According to transition-state theory on RPBE//r²SCAN+rVV10, the reaction Cl* + H* → HCl(g) (recombinative desorption) at neighbouring atoms of two dimers in one row (Si-Cl and Si-H) on otherwise H-covered Si(001)-2×1 under −3.0% in-plane strain (cell cross-section 2.22 nm² parallel to the surface) (remark: r2SCAN+rVV10 missed its lab check on barriers; a state with two lone dangling bonds may have a lower, spin-polarized form; the products lie above the transition state; the saddle may be that of another motion) has a common logarithm of the reaction rate constant over the barrier (s⁻¹) at T = 400 °C of -6.4, a common logarithm of the reaction rate constant over the barrier (s⁻¹) at T = 600 °C of -1.6, a common logarithm of the reaction rate constant over the barrier (s⁻¹) at T = 800 °C of 1.5 and a common logarithm of the reaction rate constant over the barrier (s⁻¹) at T = 1000 °C of 3.5.
At the transition-state theory on HSE06-D3(BJ)//r²SCAN+rVV10 level, the reaction Si2H5* → SiH* + SiH4(g) (elimination from an adsorbed fragment; the group's SiH3 leaves with one of its own H atoms) at two bonded surface atoms (Ge-Si2H5 and Ge-H) on otherwise H-covered Ge(110) (1.36 nm² cell) (remark: not checked against measurements; the products lie above the transition state) shows a common logarithm of the reaction rate constant over the barrier (s⁻¹) at T = 300 °C of -2.0, a common logarithm of the reaction rate constant over the barrier (s⁻¹) at T = 400 °C of 0.3 and a common logarithm of the reaction rate constant over the barrier (s⁻¹) at T = 500 °C of 2.0.
According to transition-state theory on r²SCAN+rVV10, the reaction SiCl2(g) + Cl* → SiCl3* (insertion in a surface bond) at a surface Si atom on Cl-terminated Si(001)-(2×1) with one subsurface C atom directly below the reaction site (cell cross-section 2.36 nm² parallel to the surface) (remark: not checked against measurements) has a log10 of the rate coefficient in s⁻¹ for crossing the barrier out of the adsorbed state at 800 °C of 10.0.
At the transition-state theory on rev-vdW-DF2//r²SCAN+rVV10 level, the reaction Cl* + H* → HCl(g) (recombinative desorption) at neighbouring atoms of two dimers in one row (Si-Cl and Ge-H) on otherwise adsorbate-free Si0.5Ge0.5(001) 2×1 surface, epitaxially strained to Si (−2.0%) (cell cross-section 2.36 nm² parallel to the surface) (remark: r2SCAN+rVV10 missed its lab check on barriers; one random arrangement of the alloy; the products lie above the transition state; the saddle may be that of another motion) shows a common logarithm of the reaction rate constant over the barrier (s⁻¹) at T = 400 °C of 1.9, a common logarithm of the reaction rate constant over the barrier (s⁻¹) at T = 600 °C of 4.6, a common logarithm of the reaction rate constant over the barrier (s⁻¹) at T = 800 °C of 6.3 and a common logarithm of the reaction rate constant over the barrier (s⁻¹) at T = 1000 °C of 7.5.